First-principles data

| Formula | Space group | System | Method | Remark | Result |
|---|---|---|---|---|---|
| one H₂O added to a-Ga-Zn-O (Ga:Zn = 1:2), either as a molecule or as 2 OH | - | at a site beside a void where it rests at charge 0 as two hydroxyls, with O bonded to Ga at 1.86 Å, Ga at 1.88 Å, and O bonded to Zn at 2.01 Å, Zn at 2.06 Å, Zn at 2.07 Å, Fermi level at the conduction band minimum, against water vapour | HSE06 | a learned potential made the glass; not checked against measurements, and a related check on crystals missed; without dispersion; one site in one model; includes a lasting rearrangement of the glass | energy required to form the defect in charge state 0 -1.09 eV |
| Co_Al substitution at the CSL Σ7 (321)[-111] symmetric tilt boundary in RuAl (CsCl structure) | - | solute on the Al site 2.9 Å away from the interface plane, boundary area of 1.00 nm² per solute atom | r2SCAN | not checked against measurements | E$_{seg}$ relative to a substitutional site in bulk RuAl (negative if bound) 0.04 eV |
| water attack on the SiN_x model cluster SiF$_3$-NHSi(NH$_2$)$_3$ in the aqueous phase with rupture of the Si–N bond | - | model with 3 extra explicit waters, reacting associatively in pure water | ωB97M-V/SMD//B3LYP-D4 | this method missed its lab check; the vibrations don't confirm a saddle | G$_{rel}$ of the 1st TS (forming Si–O bond, 25 °C, zero at separated reactants) 23.7 kJ/mol |
| shorted parallel-plate capacitor made of (0001)-oriented WZ AlN and (101)-oriented, oxygen-terminated IrO$_2$ electrodes | - | 8 cation planes thick, rutile IrO2 strained to fit the film, single domain, polarized from bottom to top, with one N vacancy in the outermost layer at the bottom interface, one per 50 Å², neutral cell | PBEsol with a finer k-mesh on r²SCAN+rVV10 geometries | not checked against measurements; an electrode reconstructed | formation energy of a vacancy with respect to N$_2$ at 0 K, without correction 0.28 eV |
| SiO2 on GaN(1-100) | - | Ga atom (bonded to 2 O at 1.78 to 2.12 Å and 2 N at 1.93 to 1.94 Å; 2.1 Å from the defect's centre; 0.6 Å into the GaN from the interface) at an N vacancy (charge +1; 0.6 Å into the GaN from the interface) in a stack | r²SCAN ΔSCF on HSE06 geometries | atoms' shifts narrowly missed their lab check; one small model of the interface; atoms move off their sites | ΔE$_B$(Ga 2p) with respect to the mean E$_B$ inside the GaN without the defect 1.19 eV |
| amorphous In-Ga-Zn-O (In:Ga:Zn = 1:4:1) | - | O atom (of a hydroxyl; neighbours Ga at 1.87 Å (which has 4 O), Ga at 2.15 Å (5 O), In at 2.34 Å (6 O); H at 0.995 Å; 1.0 Å from the defect) at interstitial H (charge +1; as a hydroxyl; nearest metals Ga at 2.2 Å, Zn at 2.4 Å, Ga at 2.7 Å, In at 2.8 Å and In at 2.9 Å) | r²SCAN with half a core hole | such values missed their lab check; a learned potential made the glass | chemical shift of the O K absorption edge onset vs. the same atom with the defect absent 1.98 eV; shift in the center of gravity of the O K-edge absorption relative to the same atom without the defect 1.35 eV |
| splitting of chemisorbed CH$_3$O into adsorbed CH$_3$ and an oxygen adatom on Si-terminated Mo$_5$Si$_3$(110) | - | - | harmonic transition-state theory on optB88-vdW//rev-vdW-DF2 | the same calculation in rev-vdW-DF2 missed its lab check on barriers | log10 of the rate constant of the forward reaction in s⁻¹ at 200 °C 2.0; log10 of the rate constant of the forward reaction in s⁻¹ at 300 °C 4.2; log10 of the rate constant of the forward reaction in s⁻¹ at 400 °C 5.8; log10 k$_b$ (s⁻¹ per site, unit coverages) at 300 °C -4.4 |
| Ta2C | P-3m1 | dissolved Au, rich limits set by the pure elements or spontaneous vacancies, ignoring other compounds | optB86b-vdW on r²SCAN geometries | not checked against measurements | equilibrium interstitial diffusion activation energy Q in the Ta-rich limit, measured from its lowest-energy site 6.68 eV; equilibrium interstitial diffusion activation energy Q in the C-rich limit, measured from its lowest-energy site 7.67 eV |
| inward diffusion of B at the TiN(100) surface | - | starting at the energetically preferred surface site and ending at the preferred site in the first 2.15 Å below the surface, 1.4 B atoms/nm² | r²SCAN+rVV10 + harmonic transition-state theory on rescaled rev-vdW-DF2 geometries and vibrations | not checked against measurements; magnetic, but relaxed without spin; the highest saddle may be that of a move along the surface; the saddle leads to a state with a displaced host atom | log₁₀ k (T = 200 °C, k in s⁻¹) -18.4; log₁₀ k (T = 300 °C, k in s⁻¹) -13.1; log₁₀ k (T = 400 °C, k in s⁻¹) -9.3 |
| diffusion of the pair of substitutional Co and a vacancy on Al sites in bulk Al3Sc | - | - | r2SCAN | this method missed its lab check | migration energy barrier 1.40 eV |
| NH$_3$-aided aqueous reaction of water with the SiGe model cluster GeH$_3$-SiH$_3$ that breaks the Ge–Si bond | - | 3 extra explicit H2O, [etchant] = 1 M, direct route, no adduct | ωB97M-V/SMD//B3LYP-D4 | this method missed its lab check | reactant-complex free energy at 25 °C, referenced to the free reactants 29.1 kJ/mol; Gibbs energy with respect to the infinitely separated reactants of the intermediate with the bond cleaved and a new group attached to the centre at 25 °C 136.8 kJ/mol; Gibbs free energy of the second transition state (H transfer) relative to the separated reactants at 25 °C 148.4 kJ/mol; ΔG$_{PC}$ relative to isolated reactants (T = 25 °C) 24.3 kJ/mol |
| added carbon atom in amorphous Ti$_{35}$Si$_{22}$N$_{43}$ | - | one cell, migration-limiting saddle on the easiest endless route, neighbours Si 1.87 Å, Ti 1.97 Å, Ti 1.98 Å, zero-point energy not included | r2SCAN | not checked against measurements; a cell of the glass isn't fully settled; the settled glass's own saddles weren't calculated, which makes the barrier unsure; for H in metallic glasses such barriers are mostly above the measured ones; a learned potential made the glass | activation energy for permeation per atom, referenced to carbon in diamond 2.12 eV |